## low-cristobalite SiO2(101) (single-silanol coverage: 4.9 nm⁻²), band of the O-H stretch of weakly hydrogen-bonded OH bonded to Si (the higher in wavenumber of 2 such; one mode per cell) at the reacting site after the step Zn-O-H* + HfCl4 → Zn-O-HfCl3* + HCl (earlier: ZnMe2 binds at O-H and loses Me as CH4, then H2O replaces the grafted group's Me with OH, releasing CH4), supercell cross-section 1.6 nm²
r²SCAN+rVV10 results
remark: not checked against measurements; the product may have lower forms
infrared band strength per cell for out-of-plane polarisation: 5.8 km/mol

## otherwise hydrogen-terminated Si(110) surface, band of the antisymmetric Si-H stretch of SiH3 bonded to Si (one mode per cell) at the reacting site after the step Si2H6(g) → SiH3* + SiH3* (at two bonded surface atoms (bare Si and bare Ge)), supercell cross-section 1.3 nm²
rev-vdW-DF2 results
remark: not checked against measurements; the product may have lower forms
infrared band strength per cell for out-of-plane polarisation: 1.5 km/mol

## amorphous InGaZnO4 with 6.9 OH/nm², band of the bend of OH bonded to Ga and In (the 2nd highest in wavenumber of 4 such; one mode per cell) at the reacting site before the step O-SiH2(NEt2)* + H2O → O-SiH2(OH)* + HNEt2 (earlier: SiH2(NEt2)2 binds at O-H and loses NEt2 as HNEt2), supercell cross-section 1.2 nm²
GGA-PBEsol results
remark: not checked against measurements; one small patch, and a learned potential made the glass
infrared band strength per cell for out-of-plane polarisation: 6.5 km/mol

## β-Si3N4(0001) functionalized with NH2 at 6.0/nm² and NH at 6.0/nm², band of the C-O stretch of CO bonded to Ru (the lower in wavenumber of 2 such; one mode per cell) at the reacting site after the step Ru(dmbd)(CO)3 → Ru(dmbd)(CO)2* + CO (dmbd = 2,3-dimethylbutadiene), supercell cross-section 1.5 nm²
GGA-PBEsol results
remark: not checked against measurements; the product may have lower forms
infrared band strength per cell for out-of-plane polarisation: 0.2 km/mol

## Ru(0001) covered by a quarter monolayer of hcp-hollow O in a (2×2) structure, band of the antisymmetric Ti-O stretch of O bonded to three Ru and Ti (mixed with the Ru-O stretch of O bonded to three Ru and Ti; one mode per cell) at the reacting site after the step TiCl4 → TiCl3* + Cl*, supercell cross-section 1.0 nm²
r²SCAN+rVV10 results
remark: not checked against measurements; the product may have lower forms
infrared band strength per cell for out-of-plane polarisation: 12 km/mol

## adsorbate-free Mo(110), band of the symmetric Mo-N stretch of NH bonded to three Mo (one mode per cell) at the reacting site after the step NH2* → NH* + H* (earlier: NH2 is adsorbed alone), supercell cross-section 1.1 nm²
r²SCAN+rVV10 results
remark: not checked against measurements; the product may have lower forms
infrared band strength per cell for out-of-plane polarisation: 0.8 km/mol